DFT results

tetragonal intermetallic ZnRh₂Pt (space group I4/mmm, tetragonal) by DFT-PBEsol (remark: doubtful: the average over energy may be far from the value at the Fermi level itself, and can even change the other way) => mean density of states in a window of roughly ±0.2 eV centred on E_F 1.050 states/eV per atom
cubic Ti₃Ge (titanium germanide) (space group Pm-3n, cubic) by DFT (LDA) => mean density of states in a window of roughly ±0.2 eV centred on E_F 1.451 states/eV per atom
hexagonal Nb₄ZnAlN₂ (niobium zinc aluminum nitride) (space group P-6m2, hexagonal) by DFT-PBEsol => mean density of states in a window of roughly ±0.2 eV centred on E_F 0.444 states/eV per atom, Voigt–Reuss–Hill shear modulus 98.22 GPa, modulus of elasticity (Hill average) 249.1 GPa, stiffness matrix element C11 289.6 GPa, stiffness matrix element C12 72.62 GPa, stiffness matrix element C13 154.9 GPa
orthorhombic intermetallic WCu₂Ni (space group Pmmm, orthorhombic) by HSEsol+SOC => mean density of states in a window of roughly ±0.2 eV centred on E_F 0.427 states/eV per atom
hexagonal scandium monosulphide (ScS) (space group P-6m2, hexagonal), on the lattice of ScSe by MS-B86bl => mean density of states in a window of roughly ±0.2 eV centred on E_F 1.460 states/eV per atom, mean Fermi speed 2.110 10⁵ m/s
monoclinic Cs₂RbCdF₆ (cesium rubidium cadmium fluoride) (space group C2/m, monoclinic) by DFT (r2SCAN) => mean density of states in a window of roughly ±0.2 eV centred on E_F 0.877 states/eV per atom
trigonal YGa₂Ge₂ (yttrium gallium germanide) (space group P-3m1, trigonal) by DFT (LDA) => mean density of states in a window of roughly ±0.2 eV centred on E_F 0.286 states/eV per atom
orthorhombic ordered TiIn₀.₅Al₁.₅ (space group Cmmm, orthorhombic) by DFT (r2SCAN) => mean density of states in a window of roughly ±0.2 eV centred on E_F 0.408 states/eV per atom, direction-averaged Drude plasma frequency 3.849 eV, direction-averaged ρλ 18.38 10⁻¹⁶ Ω m²